DFT results

DFT (PBEsol) run on GaAlBi2 (I-42d) finished: E_form = 0.08 eV per atom